Calculated properties

crystal & symmetry & system & functional & remark & result \\
\hline
C & #69 & isolated sheet, 2-layer & rev-vdW-DF2 & - & mean distance to the closest neighbouring atom 1.425 Å; thickness excluding van der Waals radii 3.397 Å; average layer-to-layer distance 3.397 Å \\
hexagonal GeSb2Te4 & R-3m & (10-11) surface, 7.5 Å film & DFT-PBE & - & mean distance to the closest neighbouring atom 2.837 Å; distance between the top and bottom atomic planes of the slab 8.128 Å; minimum interatomic distance 2.741 Å \\
ordered Hf$_{0.5}$Zr$_{0.5}$N & #123 & (110) facet, 9.0 Å thick film & DFT-PBEsol & - & mean distance to the closest neighbouring atom 2.199 Å; distance between the top and bottom atomic planes of the slab 6.942 Å; minimum interatomic distance 2.122 Å \\
Y3AlO6 & Cm & (010) surface, 6.9 Å film & DFT-PBEsol & - & mean distance to the closest neighbouring atom 2.000 Å; distance between the top and bottom atomic planes of the slab 5.795 Å; minimum interatomic distance 1.767 Å \\
pseudobrookite TiFe$_2$O$_5$ & - & (001) facet, 10.1 Å thick film & DFT-PBE & not the ground state & mean distance to the closest neighbouring atom 1.893 Å; distance between the top and bottom atomic planes of the slab 8.688 Å; minimum interatomic distance 1.786 Å \\
Zn$_2$MgO$_3$ & #12 & (100) facet, 13.4 Å thick film & DFT (LDA) & - & mean distance to the closest neighbouring atom 2.043 Å; distance between the top and bottom atomic planes of the slab 11.85 Å; minimum interatomic distance 1.990 Å \\
Ga$_3$Te$_2$Se & #8 & isolated sheet, 2-layer & PBE+D3(BJ) & - & mean distance to the closest neighbouring atom 2.520 Å; thickness excluding van der Waals radii 12.82 Å; average layer-to-layer distance 7.271 Å \\
NbS$_2$ & #136 & (100) facet, 6.0 Å thick film & DFT-PBEsol & - & mean distance to the closest neighbouring atom 2.442 Å; distance between the top and bottom atomic planes of the slab 2.993 Å; minimum interatomic distance 2.442 Å \\
Nb$_3$Te$_4$ & #176 & (0001) facet, 5.5 Å thick film & DFT-PBE & - & mean distance to the closest neighbouring atom 2.736 Å; distance between the top and bottom atomic planes of the slab 4.247 Å; minimum interatomic distance 2.650 Å \\
ordered Ge$_{0.5}$Si$_{0.5}$O$_2$ & #7 & (010) facet, 7.1 Å thick film & DFT-PBEsol & - & mean distance to the closest neighbouring atom 1.628 Å; distance between the top and bottom atomic planes of the slab 6.193 Å; minimum interatomic distance 1.621 Å \\
Cu & - & (111) facet, 8.4 Å thick film & DFT-PBE & - & mean distance to the closest neighbouring atom 2.554 Å; distance between the top and bottom atomic planes of the slab 6.231 Å; minimum interatomic distance 2.554 Å \\
BaNCSCl & P21/m & (010) surface, 4.6 Å film & DFT-PBEsol & - & mean distance to the closest neighbouring atom 1.941 Å; distance between the top and bottom atomic planes of the slab 3.995 Å; minimum interatomic distance 1.180 Å \\
GaAlO3 & R-3 & (11-20) surface, 7.3 Å film & DFT-PBEsol & - & mean distance to the closest neighbouring atom 1.846 Å; distance between the top and bottom atomic planes of the slab 6.814 Å; minimum interatomic distance 1.759 Å \\
MnSiSb2 & P3m1 & (11-20) surface, 6.0 Å film & DFT-PBEsol & - & mean distance to the closest neighbouring atom 2.574 Å; distance between the top and bottom atomic planes of the slab 4.603 Å; minimum interatomic distance 2.342 Å \\
GaIn$_2$As$_3$ & #119 & (100) facet, 4.2 Å thick film & DFT-PBEsol & - & mean distance to the closest neighbouring atom 2.510 Å; distance between the top and bottom atomic planes of the slab 3.080 Å; minimum interatomic distance 2.415 Å \\
phenacite-type Ge$_3$N$_4$ & - & (0001) facet, 6.2 Å thick film & DFT-PBE & - & mean distance to the closest neighbouring atom 1.811 Å; distance between the top and bottom atomic planes of the slab 5.329 Å; minimum interatomic distance 1.761 Å \\
ordered Hf$_{0.5}$Ti$_{0.5}$B & #31 & (100) facet, 7.8 Å thick film & DFT-PBEsol & - & mean distance to the closest neighbouring atom 2.061 Å; distance between the top and bottom atomic planes of the slab 6.450 Å; minimum interatomic distance 1.734 Å \\
YTiSi & P4/nmm & (100) surface, 8.1 Å film & DFT-PBE & - & mean distance to the closest neighbouring atom 2.717 Å; distance between the top and bottom atomic planes of the slab 6.018 Å; minimum interatomic distance 2.597 Å \\
Ta$_2$O$_5$ & #65 & (110) facet, 14.9 Å thick film & DFT-PBE & - & mean distance to the closest neighbouring atom 1.922 Å; distance between the top and bottom atomic planes of the slab 13.26 Å; minimum interatomic distance 1.840 Å \\
SrCu2O3 & Pmmn & (100) surface, 9.9 Å film & DFT-PBE & - & mean distance to the closest neighbouring atom 2.007 Å; distance between the top and bottom atomic planes of the slab 8.279 Å; minimum interatomic distance 1.860 Å \\
BaPbSn2S4 & C2/m & (010) surface, 6.3 Å film & DFT-PBEsol & - & mean distance to the closest neighbouring atom 2.663 Å; distance between the top and bottom atomic planes of the slab 4.285 Å; minimum interatomic distance 2.487 Å \\
HgZnSe2 & P63mc & (10-10) surface, 10.8 Å film & DFT-PBEsol & - & mean distance to the closest neighbouring atom 2.466 Å; distance between the top and bottom atomic planes of the slab 9.700 Å; minimum interatomic distance 2.380 Å \\
Li$_2$Ca & #139 & (100) facet, 9.5 Å thick film & DFT-PBEsol & - & mean distance to the closest neighbouring atom 3.175 Å; distance between the top and bottom atomic planes of the slab 7.898 Å; minimum interatomic distance 3.014 Å \\
InHf$_2$C MAX phase & - & (10-10) facet, 8.6 Å thick film & DFT-PBE & - & mean distance to the closest neighbouring atom 2.446 Å; distance between the top and bottom atomic planes of the slab 7.981 Å; minimum interatomic distance 2.194 Å \\
FeSi-type RuSi & - & (001) facet, 7.0 Å thick film & DFT-PBEsol & - & mean distance to the closest neighbouring atom 2.411 Å; distance between the top and bottom atomic planes of the slab 5.418 Å; minimum interatomic distance 2.401 Å \\
ordered Mo$_{0.5}$W$_{0.5}$N & #187 & (11-20) facet, 7.1 Å thick film & DFT-r2SCAN & - & mean distance to the closest neighbouring atom 2.112 Å; distance between the top and bottom atomic planes of the slab 5.604 Å; minimum interatomic distance 2.063 Å \\
CuBiSeO & #129 & (100) facet, 5.9 Å thick film & DFT-PBE & - & mean distance to the closest neighbouring atom 2.317 Å; distance between the top and bottom atomic planes of the slab 4.503 Å; minimum interatomic distance 2.192 Å \\
CuRh$_2$ & #140 & (101) facet, 5.5 Å thick film & DFT-PBE & - & mean distance to the closest neighbouring atom 2.472 Å; distance between the top and bottom atomic planes of the slab 4.565 Å; minimum interatomic distance 2.404 Å \\
TaSiC$_2$ & #186 & (10-10) facet, 5.5 Å thick film & DFT-PBEsol & - & mean distance to the closest neighbouring atom 1.916 Å; distance between the top and bottom atomic planes of the slab 3.924 Å; minimum interatomic distance 1.834 Å \\
ordered Sn$_{0.5}$Si$_{0.5}$O$_2$ & #20 & (110) facet, 15.8 Å thick film & DFT-PBE & - & mean distance to the closest neighbouring atom 1.703 Å; distance between the top and bottom atomic planes of the slab 13.50 Å; minimum interatomic distance 1.619 Å \\
Ta$_2$HfC$_3$ & #164 & (10-10) facet, 11.0 Å thick film & DFT-PBEsol & - & mean distance to the closest neighbouring atom 2.112 Å; distance between the top and bottom atomic planes of the slab 9.763 Å; minimum interatomic distance 1.991 Å \\
B2 AlNi & #221 & (110) facet, 6.1 Å thick film & DFT-PBE & - & mean distance to the closest neighbouring atom 2.463 Å; distance between the top and bottom atomic planes of the slab 4.269 Å; minimum interatomic distance 2.416 Å \\